Computed values

Q: What does PBEsol give for Fe5Co3Pt2 [P4/mmm] ((001)-plane biaxial strain: -3%, cell clamped out of plane)?
A: The total magnetic moment per atom is 1.88 μ_B/atom.

Q: What does PBE+U give for AuNiF4 [Cmmm]?
A: The total magnetic moment per atom is 0.17 μ_B/atom.

Q: What does LDA give for beta-NiMn?
A: The total magnetic moment per atom is 2.16 μ_B/atom.

Task: estimate the r2SCAN result for Y3VO6 [Cmc21].
Answer: total magnetic moment per atom 0.20 μ_B/atom

Q: What does rev-vdW-DF2 give for SnReSe4 [P3m1] (at a pressure of 1 GPa)?
A: The total magnetic moment per atom is 0.14 μ_B/atom.

Q: What does PBE give for TiRuO4 [Cmmm] (+3% biaxial strain in the (100) plane, other dimensions held)?
A: The total magnetic moment per atom is 0.26 μ_B/atom.

Task: estimate the PBEsol result for Fe2PdMn [P3m1] (-1% (0001) biaxial strain) (remark: not the ground state; doubtful).
Answer: total magnetic moment per atom 0.46 μ_B/atom

Q: What does PBE give for Ru2Co3Cu5 [P-6m2] (+2% (10-10) biaxial strain)?
A: The total magnetic moment per atom is 0.39 μ_B/atom.

Task: estimate the r2SCAN result for MnCo2Au [Pmm2].
Answer: total magnetic moment per atom 1.86 μ_B/atom

Task: estimate the PBEsol result for SrVSb2 [I4/mmm] (+1% (110) biaxial strain).
Answer: total magnetic moment per atom 0.00 μ_B/atom

Q: What does PBEsol give for LiLaVAs2 [Pmmm] (+3.6% (100) biaxial strain)?
A: The total magnetic moment per atom is 0.42 μ_B/atom.

Q: What does SCAN give for RhCu [P-6m2] (-2% (0001) biaxial strain) (remark: doubtful: the run may have ended in a false, metastable or unconverged electronic or spin state)?
A: The total magnetic moment per atom is 0.00 μ_B/atom.